Simulation summary

Formula, Space group, System, Theory, Remark, Electron effective mass m* [m_e]
ordered Rb0.5K0.5NbO3, P4/mmm, "uniaxial ε_[001] = +1.6%, ε⊥ = 0", r²SCAN, doubtful, 0.42
spinel CdIn2O4, Fd-3m, -, GGA-PBE, -, 0.16
HfCl4, P2/c, -1% [001] uniaxial strain, optB88-vdW, -, 2.51
Ba3Sn2, P4_32_12, -1.5% [001] uniaxial strain, PBE+D3(BJ), "doubtful: the k-points may have missed a band edge, or a crossing of bands", 1.32
MoWO6, Amm2, -0.8% biaxial strain in the (001) plane, r²SCAN, doubtful: the result may have an error that comes from the set-up or the analysis, 0.47
CdZn3O4, Cm, -, GGA-PBE, -, 0.08
ordered K0.5Li0.5O, P6_3/mmc, -, GGA-PBEsol, -, 0.87
ordered Ba0.5Sr0.5TiO3, P4/mmm, -1.2% [100] uniaxial strain, RPBE, -, 0.60
chalcopyrite MgSiN2, -, -0.5% [001] uniaxial strain, GGA-PBEsol, -, 0.42
ordered Cs0.5K0.5GeBr3, Pm, constrained to the CsRbGe2Br6 lattice, r²SCAN, -, 0.62
alpha-Mg2SiO4, -, +1.6% [100] uniaxial strain, r²SCAN, -, 0.42
ZnSiN2, P3m1, -, LDA, -, 0.27
Pb2FeH6, Fm-3m, -, LDA (VWN), -, 0.60
cubic Na2WO4, -, -, GGA-PBE, -, 0.54
NaBaHfBiO6, F-43m, -0.75% [110] uniaxial strain, GGA-PBE, doubtful, 0.35
WMoS2Te2, Cm, -0.75% biaxial strain in the (100) plane, r2SCAN+D3(BJ), -, 0.55
MoCrO6, Amm2, -, GGA-PBEsol, -, 0.88
SnZnO2, P4mm, -, rVV10, -, 0.34
SrBeO2, Cmcm, -, r²SCAN, -, 0.53
Mg2CdIn2SiO8, Cm, +1.6% biaxial strain in the (001) plane, rSCAN, -, 0.29
ordered InAl0.5Ga0.5MgO4, Pm, -, LDA, -, 0.25
ordered Al0.375Ga0.625N, Pmm2, -, optB88-vdW, -, 0.22
ScIn2GaO6, R3, "(0001) biaxial strain, ε = +2%", LDA, -, 0.26
Mg3NAs, Pnma, -, GGA-PBEsol, "doubtful: differences from other cells or methods may come from unequal k-meshes, smearings or other settings", 0.19